Simulation summary

SrCaN₄ (C2), +2% uniaxial deformation along [010] by MACE-MPA-0 (machine-learned potential) -> strain energy Es 0.826 meV/atom, longitudinal stress in uniaxial tension (+) or compression (−) 0.837 GPa